Simulation summary

r²SCAN+rVV10 gives one CH4 molecule on free-standing nanoporous graphene (one C6 ring removed, 6 edge atoms each passivated by one H) (at the top of the permeation barrier) an out-of-plane distance of the mass center from the middle plane of the sheet of 0.28 Å, a lateral distance of the center of mass from the defect center of 0.14 Å, a charge carried by the molecule according to Bader partitioning of 0.02 e, a shortest distance from the molecule's H to the sheet's H of 1.59 Å, a shortest interatomic distance between the molecule's carbon and the sheet's hydrogen of 2.06 Å and a longest C-H bond length in the molecule of 1.087 Å.